Simulation summary

When monoclinic Tl₃NdS₃ in P2₁/m is calculated with hybrid DFT (HSE06) (remark: 4f levels left out), the calculated VBM–CBM gap is 1.71 eV.